MoTe2: monolayer MoTe2 with 3 Mo added, structure 727939 by PBEsol -> net change in energy since the start -1.43 eV